DFT results

A neutral Mg vacancy in Mg$_{2}$Pt$_{5}$Au [Pbam, #55] (32-atom supercell, referenced to the pure elements) was studied in PET-OMAD-S (machine-learned potential), where its energy of formation equals 3.07 eV. A neutral N interstitial in TaWCr$_{2}$ [P4/mmm, #123] (32-atom supercell, referenced to the pure elements) was studied in r2SCAN+rVV10, where its energy of formation equals -1.24 eV.